First-principles data

1. La2FeZrS6 in Fm-3m: HSEsol calculated band gap 1.36 eV
2. TiSn2S4Se2 in P3m1, no. 156, shear strain of +2.25% between the [1-100] and [0001] directions: HSE03 calculated band gap 0.70 eV
3. θ-CuGa2 in P4/mmm, -2.25% biaxial strain in the (001) plane: r2SCAN calculated band gap 0.00 eV
4. AlCl3 in C2/m, no. 12, uniaxial strain ∥ [010]: -0.5%: GW (G0W0 from PBE) calculated band gap 7.85 eV